Computed values

RbFeS2 (C2/m), Br_S center (2-fold site), substitution level 1/20 by N12-SX => net spin moment of the cell 1 μB, largest spin moment on one atom 3.172 μB
lithium niobate-type ZnGeO3, Rh_Ge center, doped with 12.5% rhodium by LDA => net spin moment of the cell 1 μB, largest spin moment on one atom 0.506 μB
low-pressure Mg3BN3, Ru_Mg center (4-fold site), substitution level 1/18 by vdW-DF2 => net spin moment of the cell 2 μB, largest spin moment on one atom 1.393 μB
NiIn2SnO6 (R3), neutral In_i center, cell size N_atoms = 40 by BEEF-vdW (remark: doubtful: the moment doesn't fit the electron count, so bands are partly filled on this k-mesh) => net spin moment of the cell 5.195 μB, largest spin moment on one atom 1.488 μB
La3MnGaSe7 (P63), Te_Se center (site 2 of 3), substitution level 1/28 by PBEsol (remark: not the ground state) => net spin moment of the cell 20 μB, largest spin moment on one atom 4.250 μB
Ta2VO6 (C2/m), neutral V vacancy, 36-atom cell by vdW-DF-C09 => net spin moment of the cell 7 μB, largest spin moment on one atom 2.583 μB
In4Al2P3As3 (P3m1), neutral P_Al center (site 1 of 2), cell size N_atoms = 48 by PBEsol+D3(BJ) (remark: doubtful) => net spin moment of the cell 0.183 μB, largest spin moment on one atom 0.036 μB
LaYTiO5 (P1), neutral V_Ti center, cell size N_atoms = 32 by GAM (remark: doubtful: the moment doesn't fit the electron count, so bands are partly filled on this k-mesh) => net spin moment of the cell 2.89 μB, largest spin moment on one atom 1.043 μB
NiTaO4 (I41md), neutral V_Ta center, cell size N_atoms = 36 by r2SCAN => net spin moment of the cell 7 μB, largest spin moment on one atom 0.960 μB
Mg2CuGaS4 (I-42m), P substituting for S, 1 in 16 by r2SCAN => net spin moment of the cell 1 μB, largest spin moment on one atom 0.276 μB
FrYPo2 (P63/mmc), neutral V_Po center, cell size N_atoms = 32 by r2SCAN (remark: doubtful: the moment doesn't fit the electron count, so bands are partly filled on this k-mesh) => net spin moment of the cell 0.667 μB, largest spin moment on one atom 0.055 μB
Mg6MnO8 (Fm-3m), neutral V_O center (6-fold site), cell size N_atoms = 30 by r2SCAN => net spin moment of the cell 6 μB, largest spin moment on one atom 2.605 μB
ScAgV2O7 (C2), Mo_V center, substitution level 1/6 by PBEsol => net spin moment of the cell 1 μB, largest spin moment on one atom 0.274 μB
AcSCl (F-43m), Se_Cl center, substitution level 1/16 by r²SCAN+D3(BJ)-ATM => net spin moment of the cell 1 μB, largest spin moment on one atom 0.364 μB
In2S3 (R-3c), Sb substituting for S, 1 in 24 by PBEsol+D3 => net spin moment of the cell 1.003 μB, largest spin moment on one atom 0.198 μB
Sr2Ta2O7 (C2/m), Cl_O center (3-fold site), substitution level 1/21 by PBEsol => net spin moment of the cell 1 μB
Ga2TaSbO8 (Cmmm), Sn_Ga center, substitution level 1/8 by MS1 (remark: doubtful: the moment doesn't fit the electron count, so bands are partly filled on this k-mesh) => net spin moment of the cell 0.555 μB, largest spin moment on one atom 0.096 μB
LiCl2 (P-1), neutral V_Cl center (1-fold site), cell size N_atoms = 24 by WC => net spin moment of the cell 1 μB, largest spin moment on one atom 0.455 μB
chalcopyrite AgAlS2, Bi_S center, substitution level 1/16 by r2SCAN => net spin moment of the cell 1 μB, largest spin moment on one atom 0.256 μB
Cs2PbCl2At2 (I4/mmm), neutral H interstitial, 35-atom cell by r²SCAN+rVV10 => net spin moment of the cell 1 μB, largest spin moment on one atom 0.789 μB
wurtz-stannite Li2CdGeO4, Ga_Ge center, substitution level 1/4 by revTPSS => net spin moment of the cell 1 μB, largest spin moment on one atom 0.382 μB
Ba3SiO5 (I4/mcm), Ru_Si center, substitution level 1/4 by r2SCAN => net spin moment of the cell 2 μB
rhombohedral LaAlO3 (R-3c), Na_Al center, substitution level 1/8 by r2SCAN => net spin moment of the cell 2 μB, largest spin moment on one atom 0.123 μB
InGaAl3N5 (Imm2), neutral V_Al center (site 2 of 3), cell size N_atoms = 50 by r2SCAN => net spin moment of the cell 3 μB, largest spin moment on one atom 0.542 μB